First-principles data

## Ca2Fe3O8 [P-1]
r²SCAN+U results
spacing between the uppermost valence band and the next one of like spin: 0.27 eV

## RuCa3NaO6 [#167]
DFT-r2SCAN results
spacing between the uppermost valence band and the next one of like spin: 0.00 eV

## TcRhAcO6 [#149]
DFT-r2SCAN results
spacing between the uppermost valence band and the next one of like spin: 0.08 eV

## AuSe6Br2 [#2]
r²SCAN+rVV10 results
spacing between the uppermost valence band and the next one of like spin: 0.36 eV

## potassium nickel phosphate (KNiPO4) [#148]
r²SCAN+U results
spacing between the uppermost valence band and the next one of like spin: 0.06 eV

## Fe2LiCsBr8 [#12]
r²SCAN+U+rVV10 results
spacing between the uppermost valence band and the next one of like spin: 0.05 eV

## HgMnTc2O8 [P-3m1]
r²SCAN+U+rVV10 results
spacing between the uppermost valence band and the next one of like spin: 0.01 eV

## Mn3O5B [#10]
r²SCAN+U results
spacing between the uppermost valence band and the next one of like spin: 0.00 eV

## NbBaTl2Cl8 [#10]
r²SCAN+rVV10 results
spacing between the uppermost valence band and the next one of like spin: 1.21 eV

## SnMnF6 [#225]
r²SCAN+U results
spacing between the uppermost valence band and the next one of like spin: 0.39 eV

## MoTiBa2O6 [#139]
r²SCAN+U results
spacing between the uppermost valence band and the next one of like spin: 0.00 eV

## RhK2Te3O12 [#166]
DFT-r2SCAN results
spacing between the uppermost valence band and the next one of like spin: 0.24 eV